{"formula": "amorphous Hf70Zn30 oxide", "xc": "r2SCAN", "remark": "a learned potential made the glass", "dielectric constant κ (static)": 17.3}
{"formula": "germanium-tellurium-selenium glass (17 at.% Ge, 45 at.% Te and 38 at.% Se)", "xc": "r2SCAN+rVV10", "remark": "a learned potential made the glass", "mass density [g/cm3]": 4.963, "modulus of elasticity [GPa]": 17.1, "average coordination number": 2.41, "mean bond length [angstrom]": 2.553, "formation energy [eV/atom]": -0.0369}
{"formula": "non-crystalline cobalt-zirconium-boron (79 at.% Co, 16 at.% Zr and 5 at.% B)", "xc": "r2SCAN", "remark": "a learned potential made the glass", "mass density [g/cm3]": 8.266, "average coordination number": 12.2, "mean bond length [angstrom]": 2.588, "formation energy [eV/atom]": -0.0246}
{"formula": "germanium-silicon-tellurium-selenium glass (40 at.% Ge, 21 at.% Si, 21 at.% Te and 18 at.% Se)", "xc": "r2SCAN", "remark": "a learned potential made the glass", "dielectric constant κ (static)": 18.2}
{"formula": "Si-Al-La-O glass (cation ratio Si:Al:La = 50:31:19)", "xc": "r2SCAN", "remark": "a learned potential made the glass", "dielectric constant κ (static)": 8.77}
{"formula": "amorphous In44Sn30Mg26 oxide", "xc": "r2SCAN", "remark": "a learned potential made the glass", "dielectric constant κ (static)": 14.2}
{"formula": "Hf₂₇.₆Ba₆.₆Al₄.₇O₄₅.₉N₁₅.₃ glass", "xc": "r2SCAN", "remark": "a learned potential made the glass", "dielectric constant κ (static)": 17.7}
{"formula": "amorphous Ge27As20Te53", "xc": "r2SCAN with HSE06's shift", "remark": "a learned potential made the glass", "refractive index n at λ = 1550 nm": 4.402}